1. WCoNi2 (I4/mmm): GGA-PBEsol (remark: without LO-TO splitting) highest optical phonon frequency at Γ 278 cm-1
2. hexagonal ordered SrZnGe0.5Sn0.5 (P-6m2, #187): r²SCAN (remark: without LO-TO splitting) highest optical phonon frequency at Γ 215 cm-1
3. monoclinic Sr2Pt6Si (C2/m, #12): PET-OMat-S (machine-learned potential) (remark: without LO-TO splitting) highest optical phonon frequency at Γ 354 cm-1
4. cubic Cs2PoI6 (Fm-3m, #225), under biaxial strain of +1.5% in the (110) plane: GGA-PBEsol (remark: without LO-TO splitting) highest optical phonon frequency at Γ 142 cm-1